Calculated properties

ordered Zr0.5Ti0.5N [P4/mmm] (-1% isotropic strain within the (110) plane) was studied in SCAN, where its N(E) within ~0.2 eV of E_F equals 0.385 states/eV per atom and its ⟨v_F⟩ equals 7.841 10⁵ m/s.